Within DFT (PBEsol), the (11-20) surface of LaYBi2 (R-3m) (4.5 Å film) is found to have an E_vac − E_CBM of 3.49 eV.